We ran PET-OMat-S (machine-learned potential) on the Hf-Ti-Ta compound Hf₅Ti₃Ta₆ [Pm] and found that its volume is 19.5 Å^3/atom.

We ran PBEsol on the Ti-Ag-Al compound Ti₂Ag₃Al₃ [Pmmm] and found that its computed band-gap energy is 0.00 eV.

When the Ti-Cr-Co compound Ti₆CrCo₅ [Cmmm] is calculated with MACE-MPA-0 (machine-learned potential), the bulk modulus K is 172 GPa.

We ran SevenNet-0 (machine-learned potential) on GeSi₂ [P3̄m1] (+1.2% biaxial strain in the (0001) plane) and found that its strain-induced change in total energy is 2.676 meV/atom and its mean in-plane stress σ∥ (positive = tensile) is 1.620 GPa.